First-principles data

Na2AuC6 (space group P-3m1, no. 164) was studied in DFT-PBE, where its theoretical density equals 3.74 g/cm3, its energy above the convex hull of competing phases equals 56 meV per atom, its cohesive energy of the solid equals 5.86 eV atom⁻¹ and its N(EF) equals 0.26 per eV per atom.

Within DFT-HSE06, Cu4HfS3 (space group P-43m) is found to have a volume per atom of 16.3 Å³/atom.

Within r2SCAN, from the Fermi surface, MnFe3Rh4 (space group R-3m, no. 166) is found to have an average Drude plasma frequency of 4.47 eV.

LiPtSb (space group F-43m) was studied in r2SCAN, for the best-conducting or the mean polarisation (remark: above a zero of ε1 at 2.96 eV that is too damped to count), where its ħω_p of the lowest plasmon (most conductive polarisation or polarisation average) equals 15.30 eV.